Calculated properties

Q: What does DFT (PBEsol) give for F on the O site (F_O) (next to 2 Ti) in Ba2 O6 Ta1 Ti1 in Cmmm, No. 65 (substituted fraction x = 1/18)?
A: The energy of substitution is 0.03 eV.

Q: What does DFT (PBEsol) give for Hf1 N2 W1 in P-6m2, No. 187?
A: The atomic volume is 10.6 Å³/atom.

Task: estimate the DFT (PBEsol) result for a 2D sheet of Ga1 In1 S2 in R3m, No. 160 (number of layers: 1) (remark: doubtful).
Answer: ionisation energy 6.54 eV

Task: estimate the DFT (r2SCAN) result for neutral antisite S on the Se sublattice (S_Se) in a sheet of Hf1 S1 Se1 (calculated in a cell of 36 atoms).
Answer: ionisation energy 6.21 eV

Task: estimate the DFT (PBE) result for the (100) face of Ge2 Ni1 Pd1 in Pmn2_1, No. 31 (film 7.1 angstroms in thickness).
Answer: γ_surf 1.18 J/m2

Q: What does DFT (PBEsol) give for the (100) face of Ge1 O4 Si1 in P2_1, No. 4 (film 13.0 angstroms in thickness)?
A: The ionisation energy is 6.98 eV.

Q: What does DFT (PBEsol) give for a neutral Sn interstitial in CoSn2 in I4/mcm (24-atom cell)?
A: The largest displacement of a host atom is 1.081 Å.

Task: estimate the revPBE result for the (100) face of R-niobia in C2/m, No. 12 (film 19.4 angstroms in thickness).
Answer: CBM depth below vacuum 4.27 eV
Experimentally, Nb2O5 (phase not stated) has an electron affinity of 4.33 eV.

Q: What does DFT (PBE) give for the (001) face of MnP-type nickel monosilicide (film 11.2 angstroms in thickness)?
A: The average nearest-neighbour interatomic distance is 2.283 Å, the film thickness t from the outermost nuclear positions is 9.778 Å and the shortest nearest-neighbor distance is 2.254 Å.

Task: estimate the DFT (PBEsol) result for a neutral F vacancy in CaZnF4 in I41/a (24-atom cell, from the pure elements) (remark: doubtful: it includes the strain energy of another functional's geometry).
Answer: formation energy E_f 5.47 eV

Task: estimate the HSE06@PBE result for Mo3Se5S in Cm.
Answer: calculated VBM–CBM gap 1.16 eV

Task: estimate the DFT (PBE) result for the (110) face of Ag1 Cu1 Ni1 Sn1 in F-43m, No. 216 (film 6.7 angstroms in thickness).
Answer: γ_surf 0.89 J/m2

Q: What does PET-MAD-S 1.6 (machine-learned potential) give for B substituting for N (site 2 of 3) in Hf2Ti4C3N3 in C2 (1 in 9)?
A: The energy of substitution is 2.92 eV.

Task: estimate the DFT (PBE) result for Co1 Fe2 Mn1 in Imm2, No. 44.
Answer: electronic density of states near the Fermi level (within about 0.2 eV) 0.984 states/eV per atom, average v_F 2.634 10⁵ m/s, near-E_F spin polarization 32.22 % and maximum spin magnetic moment on a single atom 2.378 μ_B

Q: What does PET-OMat-S (machine-learned potential) give for the (110) surface of IrCoCdSi in P4mm (6.0 Å film)?
A: The γ_surf is 1.47 J/m2.

Q: What does DFT-LDA give for Cu4 Pt1 in R-3m, No. 166?
A: The atomic volume is 11.9 Å³/atom.

Q: What does SevenNet-l3i5 (machine-learned potential) give for Ti2NbCo9 in Cmmm?
A: The G_Hill is 53.75 GPa, the Young's modulus (Voigt–Reuss–Hill average) is 145.6 GPa and the polycrystalline Poisson's ratio ν (Hill average) is 0.354.

Q: What does DFT (r2SCAN) give for Hf4CN3 in Cmmm?
A: The electronic density of states near the Fermi level (within about 0.4 eV) is 0.244 states/eV per atom.

Task: estimate the DFT (r2SCAN) result for the (100) face of Ge3 Si1 Ti2 in C2, No. 5 (film 8.7 angstroms in thickness) (remark: doubtful: it includes the strain energy of another functional's geometry).
Answer: γ_surf 1.47 J/m2

Q: What does DFT (r2SCAN) give for the (100) face of TiAl (titanium aluminide) in P4/nmm, No. 129 (film 8.4 angstroms in thickness)?
A: The average nearest-neighbour interatomic distance is 2.686 Å, the film thickness t from the outermost nuclear positions is 6.889 Å and the shortest nearest-neighbor distance is 2.575 Å.

Q: What does PET-OMAD-S (machine-learned potential) give for Rh1 Sb2 Se8 in P-1, No. 2?
A: The bulk modulus B is 46 GPa.

Q: What does MACE-MPA-0 (machine-learned potential) give for the (001) face of MnSe (manganese(II) selenide) in Fm-3m, No. 225 (film 12.8 angstroms in thickness)?
A: The γ_surf is 0.22 J/m2.

Task: estimate the DFT (r2SCAN) result for the (11-20) face of Cd1 Se1 Te1 Zn1 in R3m, No. 160 (film 8.6 angstroms in thickness).
Answer: calculated VBM–CBM gap 1.92 eV

Q: What does DFT (PBEsol) give for Co substituting for Ni in Ni in Fm-3m (1 in 27)?
A: The energy of substitution is -0.06 eV.

Task: estimate the MACE-MPA-0 (machine-learned potential) result for C substituting for N (site 1 of 2) in Sc2GaN3 in Immm (1 in 15).
Answer: energy of substitution 2.81 eV

Q: What does DFT-LDA give for Cd4 La1 Na1 P4 in P2/m, No. 10 (remark: doubtful: it includes the strain energy of another functional's geometry)?
A: The ΔE_f is -0.47 eV atom⁻¹.

Task: estimate the MS2 result for a sheet of 1T-PtSe2 in P-3m1 (1 layer).
Answer: CBM depth below vacuum 4.32 eV

Q: What does WC give for 1T-platinum ditelluride?
A: The electronic density of states near the Fermi level (within about 0.2 eV) is 0.425 states/eV per atom.

Q: What does rev-vdW-DF2 give for Zn on the Sb site (Zn_Sb) in Bi1 Sb1 Se1 Te2 in R3m, No. 160 (substituted fraction x = 1/7)?
A: The a is 4.252 Å, the lattice constant c is 30.38 Å, the mean distance between the dopant and its 6 nearest neighbours is 3.094 Å and the lattice volume change on a per-atom basis is -0.912 %.

Task: estimate the DFT (PBEsol) result for the (11-20) surface of Ga2AlP2As in P3m1 (3.9 Å film).
Answer: average nearest-neighbour interatomic distance 2.311 Å, film thickness t from the outermost nuclear positions 2.633 Å and shortest nearest-neighbor distance 2.281 Å

Task: estimate the rev-vdW-DF2 result for Fe1 P1 Te3 in C2/m, No. 12.
Answer: a 6.733 Å, unit-cell edge length b 11.70 Å, lattice constant c 6.554 Å, crystal density 6.414 g cm⁻³, average nearest-neighbour interatomic distance 2.480 Å and β (conventional cell) 109.5 °

Q: What does DFT (r2SCAN) give for the (0001) face of α-quartz beryllium fluoride in P3_121, No. 152 (film 5.3 angstroms in thickness)?
A: The γ_surf is 0.95 J/m2.